A defect pair of a Si-for-As substitution and a Zn-for-Ga substitution in ZB gallium arsenide (charge -1, spin 1/2, about C3v symmetry, nucleus: Si with 3 Ga at 2.38 Å and 1 Zn at 2.55 Å, part of the defect and with the most spin) was studied in r2SCAN on HSE06 geometries (remark: the isotropic part lacks core polarization), where its A_iso(²⁹Si) equals -58.5 MHz and its A_dip(²⁹Si) (A∥ = A_iso + 2A_dip) equals -43.6 MHz.
A Sc-for-Hf substitution in hafnon (hafnium silicate) (charge +1, spin 1, about C1 symmetry, nucleus: Si with 4 O at 1.60 to 1.71 Å, 1.71 Å from the atom with the most spin) was studied in r2SCAN on HSE06 geometries (remark: a lower, rearranged state exists; the isotropic part lacks core polarization), where its A_iso(²⁹Si) equals 12.6 MHz and its A_dip(²⁹Si) (A∥ = A_iso + 2A_dip) equals 0.39 MHz.
A defect pair of In at a substitutional site and Pt at a substitutional site in c-silicon (charge 0, spin 1/2, about Cs symmetry, nucleus: Si with 3 Si at 2.32 to 2.34 Å and 1 In at 2.54 Å, 6.22 Å from the atom with the most spin) was studied in DD-PBE0 on HSE06 geometries (remark: the isotropic part lacks core polarization), where its A_iso(²⁹Si) equals -19.0 MHz and its A_dip(²⁹Si) (A∥ = A_iso + 2A_dip) equals -7.07 MHz.
Within DD-PBE0 on HSE06 geometries, Hf on Si's site next to O on N's site in beta-Si3N4 in P63/m (charge 0, spin 1/2, on the N site with 3 Si at a mean 1.73 Å, about Cs symmetry, nucleus: Si with 1 O at 1.70 Å and 3 N at 1.70 to 1.75 Å, 2.96 Å from the atom with the most spin) (remark: this charge is never the stable one; the isotropic part lacks core polarization) is found to have an A_iso(²⁹Si) of -11.6 MHz and an A_dip(²⁹Si) (A∥ = A_iso + 2A_dip) of -0.64 MHz.